Simulation summary

a-Al2O3 (7.2 OH/nm²), Al atom (in C2H6Al; bonded to 2 C, and to 2 O of the surface) of the adsorbed product of the step O-H* + AlMe3 → O-AlMe2* + CH4, surface coverage 0.90 nm⁻² by HSE06 ΔSCF on r2SCAN+rVV10 geometries (remark: not checked against measurements; one small patch, and a learned potential made the glass; the surface is metastable, as it has a lower form; the product may have lower forms) => core-level Al 2p3/2 binding-energy shift (relative to Al bonded to 3 C in gaseous AlMe3) -0.75 eV